Simulation summary

Compound & Space group & Method & Average volume per atom [A^3/atom] \\
\hline
Mg3Ir3Si8 & F-43m & r²SCAN & 16.2 \\
CaGa$_{5}$ & Immm & r²SCAN & 19.8 \\